Relaxed structures from a DFT study of these cases:
- a Ga dangling bond (backed by three N) with added NH2 near the interface of Al2SiO5 on GaN(0001)
- a Ga dangling bond (backed by three N) near the interface of Al2SiO5 on GaN(0001)

They can include metastable forms and reference structures, such as a clean host or a free molecule. Learned potentials proposed many of the starting structures, and made any amorphous part.

A periodic cell (Al30Ga75H5N76O76Si15, charge +2), relaxed in r2SCAN:
277
Lattice="11.4785 0 0 -0.4415 11.47 0 0.5053 -0.5656 23.5528" pbc="T T T"
N 3.599 0.93 0.038
N 10.307 7.847 0.047
N 7.258 8.594 0.006
N 1.02 10.141 0.037
N 0.474 1.676 0.057
N 2.699 3.964 0.092
N 8.074 5.551 0.063
N 9.402 10.876 0.065
N 4.961 6.276 0.329
Ga 8.486 0.736 0.49
Ga 5.401 1.477 0.495
Ga 3.595 7.589 0.545
Ga 10.698 3.017 0.645
Ga 7.571 3.729 0.552
Ga 1.424 5.302 0.631
Ga 9.891 6.005 0.603
Ga 6.759 6.848 0.643
Ga 5.896 9.85 0.557
Ga 2.826 10.582 0.611
Ga 2.245 2.188 0.696
Ga 4.475 4.454 0.665
Ga 0.597 8.343 0.661
Ga 8.958 9.088 0.702
Ga -0.315 11.388 0.71
N 8.486 0.692 2.472
N 5.411 1.44 2.479
N 7.604 3.743 2.519
N 3.63 7.571 2.55
N 5.869 9.882 2.52
N 2.3 2.191 2.619
N 10.7 2.985 2.59
N 4.509 4.488 2.619
N 1.436 5.296 2.583
N 9.834 6.04 2.559
N 6.74 6.815 2.604
N 0.573 8.335 2.59
N 8.959 9.101 2.62
N 2.772 10.619 2.562
N -0.332 11.378 2.627
Ga 6.735 0.19 3.17
Ga 3.657 0.929 3.203
Ga 8.923 2.468 3.172
Ga 5.852 3.212 3.182
Ga 2.734 3.988 3.223
Ga 11.148 4.768 3.216
Ga 8.064 5.517 3.19
Ga 4.958 6.29 3.193
Ga 1.882 7.059 3.238
Ga 10.281 7.818 3.227
Ga 7.178 8.608 3.212
Ga 4.104 9.359 3.185
Ga 1.014 10.118 3.239
Ga 9.364 10.901 3.216
Ga 0.533 1.7 3.251
N 6.73 0.179 5.13
N 8.931 2.463 5.128
N 5.84 3.225 5.135
N 8.051 5.525 5.144
N 4.954 6.291 5.144
N 4.084 9.349 5.143
N 3.639 0.93 5.158
N 0.544 1.695 5.194
N 2.745 3.987 5.171
N 11.15 4.761 5.159
N 1.88 7.063 5.179
N 10.273 7.829 5.173
N 7.165 8.593 5.157
N 0.996 10.122 5.182
N 9.371 10.891 5.162
Ga 11.578 -0.089 5.826
Ga 8.491 0.69 5.795
Ga 5.399 1.447 5.786
Ga 2.314 2.202 5.821
Ga 10.693 2.976 5.788
Ga 7.606 3.732 5.77
Ga 4.516 4.506 5.78
Ga 1.434 5.273 5.804
Ga 9.823 6.036 5.775
Ga 6.716 6.802 5.777
Ga 3.65 7.57 5.807
Ga 0.56 8.345 5.823
Ga 8.933 9.104 5.793
Ga 5.84 9.867 5.795
Ga 2.762 10.619 5.819
N 8.5 0.686 7.746
N 5.385 1.451 7.731
N 10.698 2.974 7.736
N 7.6 3.727 7.72
N 4.504 4.507 7.729
N 1.438 5.277 7.747
N 9.826 6.029 7.715
N 6.704 6.798 7.726
N 8.926 9.097 7.746
N 5.832 9.862 7.746
N 11.568 -0.097 7.787
N 2.308 2.199 7.786
N 3.645 7.562 7.751
N 0.567 8.355 7.773
N 2.754 10.609 7.778
Ga 8.046 5.526 8.309
Ga 10.267 7.818 8.339
Ga 6.723 0.189 8.352
Ga 3.641 0.913 8.413
Ga 0.523 1.693 8.396
Ga 8.939 2.474 8.378
Ga 5.822 3.239 8.361
Ga 2.752 4.002 8.396
Ga 11.154 4.754 8.355
Ga 4.944 6.275 8.406
Ga 1.886 7.061 8.396
Ga 7.157 8.577 8.375
Ga 4.076 9.327 8.433
Ga 9.355 10.87 8.421
Ga 0.994 10.14 8.461
N 8.052 5.533 10.235
N 6.714 0.212 10.276
N 8.947 2.49 10.34
N 5.807 3.251 10.305
N 11.169 4.75 10.302
N 1.881 7.07 10.335
N 10.28 7.8 10.266
N 7.149 8.561 10.326
N 3.632 0.901 10.383
N 0.499 1.687 10.357
N 2.733 4.005 10.364
N 4.929 6.249 10.366
N 4.078 9.298 10.384
N 9.315 10.862 10.414
N 0.979 10.177 10.464
Ga 9.815 6.013 10.831
Ga 5.397 1.452 10.922
Ga 2.282 2.201 10.88
Ga 7.585 3.78 10.858
Ga 6.7 6.761 10.9
Ga 0.55 8.34 10.909
Ga 5.844 9.876 10.926
Ga 8.437 0.716 10.968
Ga 10.702 3.002 10.982
Ga 4.493 4.49 11.045
Ga 1.428 5.308 10.963
Ga 8.923 9.042 10.961
Ga 11.496 -0.065 11.063
Ga 3.63 7.527 11.107
Ga 2.805 10.576 11.12
O 6.093 10.295 12.638
O 2.233 2.057 12.738
O 7.491 3.812 12.709
O 9.753 5.593 12.675
O 6.873 6.433 12.705
H 8.326 7.689 12.703
H 9.931 7.791 12.72
O 0.488 8.288 12.725
N 9.093 8.361 12.742
O 8.341 1.104 12.826
O 5.438 1.748 12.788
O 11.073 0.368 12.916
O 11.124 3.147 12.877
O 4.178 4.114 12.905
O 1.182 5.474 12.858
O 3.538 7.095 12.874
O 3.236 10.315 12.895
Al 7.073 2.23 13.409
Al 0.621 1.763 13.515
Al 11.134 4.825 13.48
Al 8.168 5.337 13.546
Al 3.853 2.134 13.591
Al 9.493 0.262 13.913
Al 2.273 6.496 13.856
Si 6.49 10.07 14.152
O 8.175 10.188 14.159
Si 0.558 8.708 14.253
Al 6.365 6.988 14.361
Si 2.796 10.707 14.386
Si 4.332 4.634 14.452
O 1.23 10.161 14.467
O 3.418 0.804 14.623
O 8.109 6.888 14.724
O 6.017 8.618 14.658
O 5.581 5.513 14.844
Al 8.873 8.547 14.791
O 8.806 4.359 14.861
O 1.42 7.53 15.025
O 10.653 8.333 15.035
O 7.097 2.326 15.083
O 4.12 3.131 15.116
O 2.987 5.365 15.082
O 6.405 -0.302 15.177
O 0.797 1.69 15.186
O 11.182 5.299 15.224
O 9.753 0.84 15.489
O 3.483 10.215 15.853
Si 9.786 4.768 16.009
Al 11.446 6.936 16.327
O 8.538 9.121 16.409
Al 0.995 0.805 16.597
Si 6.656 2.407 16.573
Al 5.539 -0.358 16.654
Al 3.566 2.373 16.74
O 5.279 1.51 16.875
O 10.117 3.416 16.895
O 1.733 3.482 16.944
Al 2.685 5.037 16.91
O 9.661 6.137 16.91
O 0.668 10.554 16.928
Al 9.48 1.414 17.048
O 6.562 3.886 17.156
O 2.642 0.949 17.29
O 1.371 6.197 17.315
Al 2.587 10.612 17.388
O 3.812 6.614 17.508
O 6.689 6.817 17.519
O 7.766 1.661 17.582
O 11.152 8.097 17.649
Al 11.702 3.272 17.74
O 3.941 3.883 17.7
Si 8.124 9.697 17.81
O 6.518 10.199 17.816
O 11.28 1.422 17.916
Al 8.406 6.776 18.119
Si 0.346 9.438 18.09
O 9.384 -0.302 18.174
Si 5.268 6.918 18.235
O 1.995 9.075 18.243
O 4.153 10.789 18.205
Al 2.324 7.314 18.351
Al 5.493 4.054 18.489
O 8.359 8.441 18.835
O 4.921 8.224 19.122
Al 5.338 9.92 19.124
O 11.345 4.182 19.19
O 8.78 5.36 19.244
Al 10.692 0.179 19.277
O 5.363 5.627 19.315
O 11.229 10.255 19.313
Al 7.553 1.911 19.446
O 9.205 2.622 19.441
O 6.155 2.958 19.677
Si 9.771 4.179 19.653
O 2.21 6.926 19.989
O 7.379 0.315 20.171
O 10.661 0.958 20.922
O 5.459 10.021 20.942
Al 5.594 6.025 21.016
O 1.769 -0.341 21.321
O 1.417 2.58 21.301
O 10.138 3.917 21.291
O 2.404 4.713 21.301
O 9.456 7.248 21.281
O 6.377 7.538 21.277
O 2.976 9.099 21.343
O 4.582 2.438 21.444
O 7.688 2.398 21.383
O 0.294 8.65 21.433
O 8.121 9.818 21.355
Si 6.858 10.797 21.45
Al 9.445 2.238 21.546
Al 0.498 4.238 21.532
O 0.436 6.071 21.472
Si 2.405 6.345 21.475
Si 6.136 2.992 21.582
O 4.081 6.713 21.572
Al 7.992 8.108 21.639
Al 4.624 8.509 21.599
O 6.218 4.616 21.704
Al 0.819 1.006 21.751
Al 3.065 3.169 21.795
Si 10.937 7.325 21.849
Si 1.556 9.623 21.813
H 4.053 0.384 22.57
H 8.576 5.017 22.596
H 9.901 10.239 22.598
N 7.208 -0.345 23.23
N 9.473 1.952 23.434
N 2.333 6.532 23.378
N 6.29 2.7 23.467
N 11.708 4.182 23.492
N 4.66 8.771 23.506

A periodic cell (Al30Ga75H5N76O76Si15), relaxed in r2SCAN:
277
Lattice="11.4785 0 0 -0.4415 11.47 0 0.5053 -0.5656 23.5528" pbc="T T T"
N 3.583 0.916 0.025
N 7.234 8.598 0.045
N 0.993 10.125 0.043
N 0.46 1.659 0.06
N 2.689 3.956 0.074
N 8.065 5.546 0.077
N 10.277 7.839 0.055
N 9.379 10.864 0.076
Ga 8.454 0.715 0.501
Ga 5.381 1.487 0.488
Ga 3.63 7.53 0.521
Ga 10.682 3.003 0.641
Ga 7.561 3.729 0.552
Ga 4.498 4.51 0.572
Ga 1.404 5.287 0.607
Ga 9.873 5.994 0.593
Ga 6.687 6.819 0.619
Ga 0.581 8.32 0.648
Ga 5.843 9.826 0.555
Ga 2.817 10.545 0.586
Ga 2.238 2.185 0.68
Ga 8.934 9.072 0.719
Ga -0.333 11.372 0.713
N 8.466 0.677 2.482
N 5.392 1.435 2.473
N 7.59 3.731 2.518
N 4.504 4.489 2.546
N 3.611 7.552 2.525
N 5.842 9.871 2.525
N 2.288 2.182 2.607
N 10.685 2.971 2.59
N 1.421 5.285 2.567
N 9.821 6.028 2.559
N 6.716 6.801 2.578
N 0.557 8.322 2.584
N 8.943 9.09 2.637
N 2.754 10.608 2.551
N -0.35 11.369 2.632
Ga 6.709 0.177 3.166
Ga 3.64 0.915 3.189
Ga 0.525 1.692 3.242
Ga 8.906 2.458 3.168
Ga 5.825 3.218 3.157
Ga 2.743 3.988 3.184
Ga 11.139 4.759 3.205
Ga 8.041 5.517 3.173
Ga 4.939 6.279 3.163
Ga 1.881 7.05 3.221
Ga 10.27 7.804 3.223
Ga 7.15 8.584 3.197
Ga 4.075 9.328 3.17
Ga 1 10.104 3.228
Ga 9.347 10.887 3.221
N 6.715 0.17 5.132
N 8.92 2.451 5.127
N 5.826 3.217 5.119
N 2.738 3.977 5.147
N 8.042 5.513 5.135
N 4.941 6.279 5.127
N 4.068 9.338 5.139
N 3.626 0.919 5.151
N 0.535 1.683 5.191
N 11.142 4.747 5.154
N 1.866 7.05 5.171
N 10.263 7.817 5.175
N 7.152 8.583 5.153
N 0.984 10.11 5.18
N 9.36 10.88 5.169
Ga 11.569 -0.101 5.823
Ga 8.478 0.679 5.79
Ga 5.386 1.442 5.774
Ga 2.308 2.198 5.807
Ga 10.683 2.965 5.778
Ga 7.591 3.723 5.755
Ga 4.504 4.498 5.764
Ga 1.43 5.26 5.787
Ga 9.813 6.021 5.765
Ga 6.702 6.789 5.759
Ga 3.638 7.555 5.792
Ga 0.553 8.329 5.817
Ga 8.918 9.089 5.787
Ga 5.825 9.853 5.785
Ga 2.752 10.607 5.811
N 8.492 0.675 7.744
N 5.374 1.445 7.726
N 10.692 2.963 7.731
N 7.593 3.716 7.711
N 4.498 4.497 7.72
N 1.435 5.263 7.739
N 9.825 6.016 7.71
N 6.697 6.787 7.715
N 3.639 7.549 7.742
N 8.92 9.084 7.746
N 5.822 9.852 7.744
N 11.559 -0.107 7.792
N 2.301 2.191 7.782
N 0.562 8.344 7.773
N 2.743 10.6 7.779
Ga 6.71 0.181 8.341
Ga 11.154 4.742 8.346
Ga 8.04 5.516 8.292
Ga 10.264 7.806 8.336
Ga 3.633 0.904 8.411
Ga 0.518 1.685 8.39
Ga 8.932 2.464 8.368
Ga 5.815 3.233 8.356
Ga 2.75 3.993 8.394
Ga 4.939 6.264 8.396
Ga 1.882 7.046 8.389
Ga 7.148 8.565 8.362
Ga 4.065 9.315 8.424
Ga 9.343 10.857 8.422
Ga 0.984 10.127 8.462
N 8.057 5.526 10.218
N 6.704 0.207 10.266
N 8.947 2.482 10.332
N 5.807 3.246 10.306
N 11.177 4.735 10.299
N 1.882 7.05 10.33
N 10.28 7.788 10.267
N 7.137 8.548 10.321
N 3.628 0.89 10.388
N 0.497 1.681 10.357
N 2.738 3.995 10.369
N 4.932 6.238 10.356
N 4.068 9.285 10.379
N 9.3 10.842 10.42
N 0.968 10.164 10.474
Ga 7.589 3.778 10.849
Ga 9.821 5.998 10.805
Ga 5.395 1.448 10.926
Ga 2.283 2.192 10.886
Ga 6.706 6.75 10.898
Ga 0.559 8.319 10.92
Ga 5.833 9.871 10.912
Ga 8.426 0.708 10.96
Ga 10.699 2.994 10.984
Ga 1.432 5.294 10.977
Ga 8.89 8.997 10.961
Ga 11.484 -0.067 11.052
Ga 4.499 4.487 11.056
Ga 3.635 7.509 11.103
Ga 2.802 10.563 11.127
O 6.071 10.318 12.615
O 2.231 2.077 12.746
O 7.533 3.845 12.699
O 9.795 5.673 12.666
O 6.879 6.436 12.682
H 9.987 7.765 12.675
O 0.707 8.244 12.744
O 8.33 1.136 12.814
O 5.443 1.777 12.787
N 9.412 8.595 12.78
O 11.072 0.373 12.921
O 11.114 3.157 12.885
O 4.189 4.125 12.932
O 1.206 5.445 12.884
O 3.582 7.052 12.869
H 10.11 9.334 12.863
O 3.253 10.306 12.898
Al 7.078 2.274 13.404
Al 0.621 1.776 13.534
Al 11.129 4.837 13.503
Al 8.203 5.404 13.525
Al 3.858 2.163 13.606
Al 9.47 0.298 13.909
Al 2.312 6.479 13.866
Si 6.504 10.093 14.12
O 8.179 10.21 14.092
Al 6.391 7.024 14.313
Si 0.658 8.678 14.276
Si 2.833 10.714 14.393
Si 4.379 4.651 14.483
O 1.268 10.156 14.487
O 3.432 0.811 14.607
O 6.023 8.647 14.638
O 8.134 6.93 14.681
Al 8.926 8.546 14.734
O 8.91 4.405 14.811
O 5.64 5.533 14.836
O 10.733 8.283 15.019
O 6.432 -0.259 15.133
O 7.093 2.43 15.072
O 4.151 3.145 15.141
O 3.053 5.393 15.136
O 1.518 7.526 15.068
O 0.837 1.727 15.202
O 11.238 5.325 15.249
O 9.751 0.901 15.461
O 3.534 10.233 15.856
Si 9.828 4.8 16.022
Al 11.508 6.945 16.336
O 8.653 9.205 16.328
Al 5.623 -0.377 16.646
Al 1.083 0.849 16.61
Si 6.687 2.443 16.578
Al 3.658 2.409 16.8
O 5.328 1.521 16.865
O 10.162 3.448 16.91
O 9.673 6.158 16.923
O 0.746 10.595 16.934
Al 9.523 1.426 17.038
O 1.799 3.512 17.029
Al 2.772 5.07 16.994
O 6.637 3.9 17.218
O 2.719 0.98 17.315
O 1.417 6.205 17.342
Al 2.676 10.638 17.414
O 7.793 1.615 17.517
O 11.233 8.124 17.634
O 4.043 3.915 17.74
O 3.849 6.63 17.716
O 6.677 6.776 17.716
Si 8.175 9.696 17.738
O 6.557 10.143 17.706
Al 0.265 3.292 17.775
O 11.324 1.433 17.909
Si 0.413 9.469 18.079
O 9.406 -0.282 18.168
Al 8.416 6.743 18.183
O 4.244 10.814 18.212
O 2.056 9.109 18.263
Al 2.316 7.333 18.416
Si 5.295 6.91 18.523
Al 5.594 4.105 18.591
O 8.437 8.456 18.76
O 8.821 5.311 19.241
Al 5.489 10.067 19.195
Al 10.727 0.186 19.259
O 11.34 4.1 19.273
O 4.996 8.32 19.285
O 11.267 10.27 19.296
Al 7.543 1.726 19.376
O 9.171 2.539 19.414
O 6.204 2.818 19.628
O 5.379 5.595 19.553
Si 9.736 4.092 19.673
O 7.131 0.064 19.944
O 2.051 6.95 20.034
O 10.663 0.914 20.922
O 5.357 10.035 21.071
O 1.767 -0.367 21.329
O 7.66 1.967 21.332
O 1.413 2.553 21.288
O 10.057 3.818 21.309
O 2.323 4.718 21.286
O 9.383 7.298 21.288
O 6.352 7.491 21.349
O 8.048 9.843 21.345
O 4.606 2.609 21.403
O 2.925 9.033 21.358
Si 6.235 2.93 21.504
Al 0.441 4.223 21.498
O 6.695 4.473 21.493
Al 5.663 5.87 21.496
O 0.27 6.017 21.46
Si 2.415 6.348 21.475
O 4.046 6.678 21.49
Al 4.61 8.438 21.499
O 0.232 8.645 21.452
Si 6.766 10.796 21.471
Al 9.422 2.138 21.567
Al 7.928 8.128 21.698
Al 0.825 0.984 21.757
Al 3.041 3.198 21.778
Si 10.869 7.311 21.847
Si 1.522 9.586 21.819
H 4.035 0.347 22.557
H 8.53 4.986 22.609
H 9.885 10.221 22.61
N 7.18 -0.347 23.248
N 9.455 1.925 23.449
N 6.308 2.685 23.411
N 2.309 6.513 23.357
N 11.683 4.159 23.482
N 5.467 5.708 23.522
N 4.628 8.733 23.482

A periodic cell (Al30Ga75H5N76O76Si15, charge +1, net moment 1 μB), relaxed in r2SCAN:
277
Lattice="11.4785 0 0 -0.4415 11.47 0 0.5053 -0.5656 23.5528" pbc="T T T"
N 3.581 0.925 0.025
N 7.23 8.609 0.034
N 0.986 10.132 0.042
N 0.467 1.667 0.071
N 2.696 3.963 0.076
N 8.069 5.553 0.075
N 10.276 7.847 0.059
N 9.374 10.874 0.076
Ga 8.449 0.72 0.504
Ga 5.376 1.499 0.49
Ga 3.626 7.53 0.528
Ga 7.562 3.738 0.556
Ga 4.505 4.515 0.57
Ga 1.412 5.295 0.614
Ga 9.872 6.003 0.599
Ga 6.689 6.83 0.613
Ga 5.838 9.83 0.555
Ga 2.81 10.555 0.585
Ga 2.243 2.196 0.685
Ga 10.688 3.009 0.655
Ga 0.579 8.326 0.651
Ga 8.928 9.08 0.713
Ga -0.338 11.379 0.715
N 8.461 0.689 2.484
N 5.387 1.45 2.473
N 7.587 3.742 2.52
N 4.503 4.498 2.545
N 3.606 7.56 2.527
N 5.836 9.882 2.524
N 2.749 10.62 2.55
N 2.287 2.195 2.612
N 10.683 2.983 2.598
N 1.42 5.295 2.572
N 9.818 6.039 2.563
N 6.713 6.812 2.575
N 0.553 8.332 2.587
N 8.938 9.101 2.634
N -0.354 11.381 2.635
Ga 6.702 0.189 3.158
Ga 3.637 0.927 3.187
Ga 0.523 1.704 3.241
Ga 8.902 2.471 3.166
Ga 5.822 3.23 3.159
Ga 2.743 4 3.185
Ga 11.137 4.77 3.207
Ga 8.037 5.528 3.169
Ga 4.936 6.288 3.158
Ga 1.876 7.06 3.222
Ga 10.265 7.816 3.219
Ga 7.145 8.595 3.191
Ga 4.069 9.338 3.163
Ga 0.997 10.115 3.223
Ga 9.341 10.899 3.215
N 6.706 0.188 5.124
N 8.914 2.469 5.128
N 5.821 3.232 5.123
N 8.035 5.525 5.132
N 4.932 6.291 5.124
N 4.059 9.35 5.134
N 3.621 0.935 5.152
N 0.531 1.703 5.19
N 2.733 3.993 5.151
N 11.136 4.762 5.157
N 1.859 7.064 5.174
N 10.256 7.831 5.175
N 7.142 8.595 5.15
N 0.979 10.124 5.175
N 9.353 10.898 5.166
Ga 6.694 6.797 5.744
Ga 11.567 -0.082 5.803
Ga 8.466 0.698 5.775
Ga 5.38 1.457 5.771
Ga 2.303 2.214 5.801
Ga 10.677 2.981 5.777
Ga 7.586 3.739 5.755
Ga 4.498 4.513 5.762
Ga 1.423 5.275 5.787
Ga 9.804 6.032 5.755
Ga 3.633 7.569 5.785
Ga 0.548 8.345 5.805
Ga 8.91 9.106 5.769
Ga 5.814 9.873 5.765
Ga 2.747 10.622 5.801
N 8.474 0.701 7.733
N 5.369 1.461 7.728
N 10.683 2.982 7.737
N 7.585 3.733 7.717
N 4.489 4.514 7.723
N 1.423 5.283 7.745
N 9.811 6.029 7.706
N 6.684 6.79 7.702
N 3.631 7.565 7.743
N 8.907 9.108 7.738
N 5.805 9.878 7.724
N 11.562 -0.081 7.773
N 2.294 2.211 7.781
N 0.554 8.364 7.77
N 2.737 10.62 7.771
Ga 6.702 0.195 8.339
Ga 5.806 3.249 8.348
Ga 11.142 4.762 8.348
Ga 8.03 5.532 8.292
Ga 10.252 7.817 8.291
Ga 7.115 8.576 8.306
Ga 3.625 0.924 8.399
Ga 0.513 1.706 8.385
Ga 8.923 2.481 8.367
Ga 2.74 4.012 8.387
Ga 4.929 6.28 8.392
Ga 1.874 7.065 8.383
Ga 4.056 9.334 8.408
Ga 0.98 10.152 8.44
Ga 9.345 10.9 8.365
N 8.047 5.541 10.23
N 10.266 7.809 10.239
N 6.7 0.216 10.28
N 8.937 2.492 10.342
N 5.797 3.261 10.303
N 11.159 4.765 10.31
N 1.866 7.078 10.336
N 7.1 8.559 10.255
N 3.62 0.914 10.38
N 0.49 1.702 10.358
N 2.726 4.019 10.367
N 4.922 6.257 10.37
N 4.061 9.304 10.367
N 9.314 10.901 10.365
N 0.971 10.19 10.454
Ga 8.869 9.083 10.733
Ga 7.577 3.784 10.84
Ga 9.806 6.028 10.828
Ga 5.385 1.466 10.913
Ga 2.275 2.214 10.879
Ga 6.697 6.768 10.884
Ga 0.54 8.355 10.88
Ga 5.822 9.88 10.897
Ga 11.493 -0.052 11.049
Ga 8.427 0.72 10.962
Ga 10.692 3.015 10.981
Ga 4.486 4.498 11.044
Ga 1.421 5.317 10.966
Ga 3.622 7.537 11.096
Ga 2.802 10.588 11.104
N 9.068 8.479 12.513
O 6.195 10.18 12.618
O 2.225 2.097 12.741
O 7.53 3.796 12.698
O 9.762 5.661 12.69
O 6.926 6.474 12.703
O 0.368 8.339 12.697
O 5.445 1.749 12.787
H 8.387 7.79 12.837
H 10.019 8.269 12.831
O 11.083 0.369 12.921
O 8.339 1.032 12.851
O 11.105 3.175 12.889
O 4.191 4.13 12.926
O 1.2 5.478 12.881
O 3.536 7.119 12.873
O 3.3 10.316 12.868
Al 7.09 2.209 13.406
Al 0.616 1.79 13.523
Al 11.134 4.858 13.493
Al 8.176 5.333 13.519
Al 3.854 2.149 13.595
Al 9.52 0.201 13.928
Al 2.329 6.456 13.881
Si 6.537 9.996 14.143
O 8.286 9.991 14.116
Si 0.571 8.706 14.228
Al 6.389 6.999 14.358
O 1.296 10.124 14.432
Si 2.852 10.699 14.362
Si 4.394 4.624 14.481
O 3.407 0.798 14.584
O 8.138 6.993 14.724
O 5.982 8.603 14.716
O 5.678 5.483 14.818
O 8.803 4.428 14.878
O 1.408 7.503 14.984
O 10.649 8.361 14.985
O 7.095 2.393 15.068
O 4.146 3.127 15.133
O 3.089 5.404 15.141
Al 8.905 8.531 15.107
O 6.554 -0.326 15.161
O 0.788 1.731 15.195
O 11.185 5.326 15.25
O 9.726 0.779 15.507
O 3.564 10.229 15.821
Si 9.779 4.805 16.043
Al 11.544 6.899 16.343
Al 1.063 0.827 16.583
Si 6.681 2.427 16.573
O 8.7 9.334 16.557
Al 5.654 -0.393 16.654
O 5.325 1.493 16.837
Al 3.651 2.394 16.799
O 10.15 3.42 16.869
O 0.748 10.571 16.87
Al 9.522 1.474 17.038
O 1.808 3.516 16.998
Al 2.801 5.06 17.009
O 9.649 6.162 16.953
O 6.62 3.889 17.2
O 2.7 0.969 17.284
O 1.452 6.214 17.32
Al 2.672 10.631 17.368
O 7.785 1.602 17.51
O 11.223 8.121 17.577
Al 0.271 3.279 17.736
O 4.047 3.89 17.748
O 3.87 6.61 17.703
O 6.692 6.792 17.728
O 6.536 10.142 17.797
O 11.321 1.42 17.888
Si 0.412 9.461 18.033
Si 8.147 9.745 17.964
O 2.053 9.097 18.217
O 4.217 10.811 18.192
Al 8.409 6.734 18.268
O 9.335 -0.244 18.37
Al 2.354 7.337 18.415
Si 5.302 6.91 18.532
Al 5.603 4.095 18.596
O 8.399 8.436 18.9
O 11.338 4.116 19.205
Al 5.413 10.076 19.236
O 11.278 10.278 19.243
Al 10.755 0.21 19.294
O 8.818 5.291 19.27
O 4.954 8.315 19.279
Al 7.569 1.714 19.384
O 9.198 2.532 19.364
O 5.387 5.591 19.549
O 6.235 2.822 19.627
Si 9.759 4.074 19.66
O 7.043 0.096 19.987
O 2.052 6.939 20.019
O 10.691 0.926 20.948
O 5.325 10.021 21.096
O 1.766 -0.369 21.32
O 7.702 1.997 21.325
O 1.43 2.56 21.295
O 10.102 3.798 21.289
O 2.32 4.724 21.296
O 9.378 7.291 21.298
O 6.342 7.495 21.343
O 8.022 9.862 21.337
O 4.623 2.635 21.392
O 0.216 8.654 21.445
O 2.906 9.008 21.361
Si 6.258 2.943 21.498
Al 0.46 4.228 21.539
O 6.71 4.487 21.493
Al 5.663 5.872 21.506
O 0.279 6.025 21.466
Si 2.406 6.356 21.475
O 4.041 6.67 21.489
Al 4.596 8.425 21.526
Si 6.732 10.801 21.487
Al 9.45 2.137 21.602
Al 7.922 8.14 21.677
Al 0.851 0.993 21.774
Al 3.058 3.21 21.78
Si 1.511 9.586 21.819
Si 10.865 7.315 21.853
H 4.033 0.358 22.557
H 8.53 4.996 22.607
H 9.883 10.234 22.609
N 7.169 -0.339 23.256
N 6.317 2.69 23.405
N 2.307 6.521 23.361
N 9.461 1.933 23.47
N 11.687 4.165 23.497
N 5.468 5.715 23.524
N 4.619 8.734 23.492
